{"compound": "B2 AlNi", "method": "r2SCAN", "bulk resistivity times mean free path, ρ0λ [10⁻¹⁶ Ω m²]": 7.3, "(ρλ)_min (best transport axis) [10⁻¹⁶ Ω m²]": 7.3, "resistivity–mean free path product along the least favorable axis [10⁻¹⁶ Ω m²]": 7.3, "net transport spin polarization along the majority-spin direction [%]": 0.00}
{"compound": "tetragonal Al2MgSiN4", "space_group": "No. 121", "system": "temperature: 300", "method": "Boltzmann equation in PBEsol", "average lattice thermal conductivity at 300 K from the Boltzmann transport equation (PBEsol) [W m⁻¹ K⁻¹]": 109.45, "smallest eigenvalue of κ_lat (PBEsol, phonon BTE, T = 300 K) [W m⁻¹ K⁻¹]": 105.15, "ratio of highest to lowest directional lattice thermal conductivity at 300 K from the Boltzmann transport equation with PBEsol": 1.06, "average phonon linewidth-to-frequency ratio at 300 K from the Boltzmann transport equation with PBEsol [%]": 0.25, "κC/(κP + κC) at T = 300 K (PBEsol phonon BTE) [%]": 0.20}
{"compound": "rhombohedral RuNb4", "space_group": "No. 166", "method": "r2SCAN", "net transport spin polarization along the majority-spin direction [%]": 0.00, "lowest plasma frequency ωp along any direction [eV]": 5.46, "highest Drude plasma frequency along any direction [eV]": 6.02, "bulk resistivity times mean free path, ρ0λ [10⁻¹⁶ Ω m²]": 9.9, "(ρλ)_min (best transport axis) [10⁻¹⁶ Ω m²]": 9.6, "resistivity–mean free path product along the least favorable axis [10⁻¹⁶ Ω m²]": 10.5}
{"compound": "tetragonal ZnCdMg14O16", "space_group": "No. 123", "system": "temperature: 300, grain: 20", "method": "PBEsol", "c-axis lattice thermal conductivity at 300 K (BTE, PBEsol) [W m⁻¹ K⁻¹]": 14.63}
{"compound": "tetragonal ScCoSr2AsO3", "space_group": "No. 129", "method": "r2SCAN", "mass per unit volume [g/cm³]": 5.27, "formation energy with respect to competing phases [meV per atom]": -21, "cohesive energy of the solid [eV atom⁻¹]": 5.52, "total DOS at the Fermi energy [per eV per atom]": 0.13}
{"compound": "cubic SnTi3 (321)", "space_group": "No. 223", "method": "r2SCAN", "surface energy σ [J/m2]": 1.82}
{"compound": "orthorhombic Mg2PN3", "space_group": "No. 36", "method": "r2SCAN", "κL along a at 300 K (BTE, r2SCAN) [W m⁻¹ K⁻¹]": 22.15, "lattice thermal cond. κ_latt ∥ b (T = 300 K, r2SCAN, Boltzmann eq.) [W m⁻¹ K⁻¹]": 28.21, "c-axis κ_lat at 300 K from first-principles Boltzmann transport (r²SCAN) [W m⁻¹ K⁻¹]": 30.62, "κ-weighted median phonon MFP (r2SCAN, BTE, 300 K) [nm]": 95.2, "lattice contribution to the thermal conductivity at 300 K (directional average, single isotope per element, r2SCAN + BTE) [W m⁻¹ K⁻¹]": 27.68, "4-phonon to total scattering rate ratio for heat-carrying modes (phonon BTE, r2SCAN, 300 K) [%]": 7.9}
{"compound": "tetragonal AuPd3Hf2", "space_group": "No. 99", "system": "no spin", "method": "r2SCAN", "mass per unit volume [g/cm³]": 14.07, "cohesive energy of the solid [eV atom⁻¹]": 5.57, "total DOS at the Fermi energy [per eV per atom]": 0.287}
{"compound": "Sc3Cu4Ge4", "space_group": "Immm", "method": "r2SCAN", "intermediate-to-maximum principal plasma frequency ratio": 0.82, "solar-weighted absorptance of a planar surface [%]": 49, "light transmittance τv of a layer of thickness 10 nm under daylight illumination [%]": 21, "negative of the ratio of the real to the imaginary part of the permittivity at 633 nm": 0.00, "633 nm reflectivity [%]": 51, "reflectivity difference ΔR between polarisations at λ = 633 nm [points]": 2}
{"compound": "orthorhombic LaGeBi", "space_group": "No. 63", "method": "r2SCAN, for the best-conducting or the mean polarisation", "remark": "above a zero of ε1 at 2.39 eV that is too damped to count", "Epl of the lowest plasmon mode (best-conducting or average polarization) [eV]": 13.84}
{"compound": "tetragonal AlHg2AgTe4", "space_group": "No. 121", "method": "HSE06", "lattice thermal conductivity along the a axis at 300 K from the Boltzmann transport equation with HSE06 [W m⁻¹ K⁻¹]": 1.25, "κph,b (300 K, HSE06 BTE) [W m⁻¹ K⁻¹]": 1.25, "component of the lattice thermal conductivity tensor along c at 300 K (DFT-HSE06, BTE) [W m⁻¹ K⁻¹]": 1.12, "phonon MFP at 50% of cumulative κL at 300 K from the HSE06 Boltzmann transport equation [nm]": 123.0, "Tr(κL)/3 of the isotope-pure crystal at 300 K from the phonon Boltzmann equation with HSE06 [W m⁻¹ K⁻¹]": 1.21, "relative contribution of four-phonon processes to the scattering of heat-carrying modes at 300 K, from the Boltzmann transport equation with HSE06 [%]": 28.7}
{"compound": "K2NiF4-type RuSr2O4", "method": "r2SCAN+DMFT at 600 K", "relative change in resistivity for a tenfold reduction in the assumed scattering rate [%]": 37, "electronic contribution to the thermal conductivity of the paramagnetic phase at 600 K (DMFT) [W m⁻¹ K⁻¹]": 6.1}
{"compound": "monoclinic Mn3CuBr8", "space_group": "No. 12", "method": "r2SCAN+U+rVV10", "remark": "the magnetic order is undecided", "largest local moment [μB]": 4.55, "Js [T]": 0.15, "energy gain of the FM state over the most stable alternative spin configuration [meV per magnetic atom]": -4}
{"compound": "orthorhombic CuIr2Sr2Si3", "space_group": "No. 38", "method": "r2SCAN", "cell volume per atom [A^3/atom]": 19.6}
{"compound": "cubic Zn3Ni2Ge (331)", "space_group": "No. 227", "system": "no spin", "method": "r2SCAN", "surface energy σ [J/m2]": 1.40}
{"compound": "rhombohedral SnPbTe2", "space_group": "No. 166", "method": "HSE06", "computed band gap [eV]": 0.72}
{"compound": "alpha-P4S4", "space_group": "C2/c", "method": "BSE on r2SCAN", "S K-edge linear dichroism [Mb]": 0.66, "Bethe-Salpeter exciton binding energy Eb of the first S 1s absorption peak [eV]": 1.5}
{"compound": "SrW2O6", "space_group": "C2/m", "method": "r2SCANh", "high-frequency dielectric constant": 4.45, "lowest optical phonon frequency at Γ [cm^-1]": 112, "ω_max(Γ) with LO–TO splitting [cm^-1]": 822}
{"compound": "orthorhombic Pt3ZnO6", "space_group": "No. 65", "method": "r2SCAN", "phonon thermal conductivity κph in the direction where it is highest, from the Boltzmann equation with r2SCAN at 300 K [W m⁻¹ K⁻¹]": 27.67}
{"compound": "orthorhombic Ir3Fe5", "space_group": "No. 65", "method": "r2SCAN", "total magnetic moment per atom [μB per atom]": 2.31}
{"compound": "trigonal Cd2SrP2", "space_group": "No. 164", "method": "HSE06", "enthalpy of formation [eV atom⁻¹]": -0.70}
{"compound": "Ta2W3Re2", "space_group": "I4/mmm", "method": "r2SCAN", "mass per unit volume [g/cm³]": 18.96, "formation energy with respect to competing phases [meV per atom]": 98, "cohesive energy of the solid [eV atom⁻¹]": 8.03, "total DOS at the Fermi energy [per eV per atom]": 0.44}
{"compound": "rhombohedral Ta2Cr2O11", "space_group": "No. 166", "system": "gap: G0W0, wavelength: 193, thickness: 500", "method": "G0W0@r2SCAN", "computed G₀W₀ quasiparticle gap to which the spectrum is aligned [eV]": 3.68}
{"compound": "orthorhombic Mo3V2TiB4", "space_group": "No. 38", "method": "r2SCAN", "mass per unit volume [g/cm³]": 7.41, "formation energy with respect to competing phases [meV per atom]": 2, "cohesive energy of the solid [eV atom⁻¹]": 6.28, "total DOS at the Fermi energy [per eV per atom]": 0.29}
{"compound": "Ca2GeSiN4", "space_group": "Pc", "system": "temperature: 900", "method": "r2SCAN", "phonon thermal conductivity κph in the direction where it is highest, from the Boltzmann equation with r2SCAN at 900 K [W m⁻¹ K⁻¹]": 5.33, "lattice contribution to the thermal conductivity at 900 K (directional average, single isotope per element, r2SCAN + BTE) [W m⁻¹ K⁻¹]": 4.28, "4-phonon to total scattering rate ratio for heat-carrying modes (phonon BTE, r2SCAN, 900 K) [%]": 13.2, "κ-weighted median phonon MFP (r2SCAN, BTE, 900 K) [nm]": 25.4, "κL along a at 900 K (BTE, r2SCAN) [W m⁻¹ K⁻¹]": 3.54, "lattice thermal cond. κ_latt ∥ b (T = 900 K, r2SCAN, Boltzmann eq.) [W m⁻¹ K⁻¹]": 3.93}
{"compound": "hexagonal V5Ge3C", "space_group": "No. 193", "method": "r2SCAN", "total magnetic moment per atom [μB per atom]": 0.00}
{"compound": "monoclinic RhAs2", "space_group": "No. 14", "method": "G0W0@r2SCAN (with r2SCAN's spin-orbit coupling added)", "computed G0W0+SOC direct band gap [eV]": 0.87, "computed ΔEg (direct minus fundamental, SOC-corrected G0W0) [eV]": 0.16}
{"compound": "Co(SO4)F", "space_group": "P-1", "method": "r2SCAN+rVV10", "enthalpy of formation [eV atom⁻¹]": -1.52}
{"compound": "cubic GaPdV6", "space_group": "No. 200", "system": "no spin", "method": "r2SCAN", "computed band gap [eV]": 0.00}
{"compound": "CuAuS3", "space_group": "C2/c", "method": "r2SCAN", "cell volume per atom [A^3/atom]": 21.7}
{"compound": "chalcopyrite GaCuTe2", "method": "Meep, on r2SCAN with the gap of HSE06", "flat-lens zone efficiency at λ = 532 nm [%]": 10.1}
{"compound": "MgBe2Te3", "space_group": "Cc", "method": "strained cells' stresses (r2SCAN+rVV10)", "longitudinal elastic constant cl (input to AMSET) [GPa]": 88}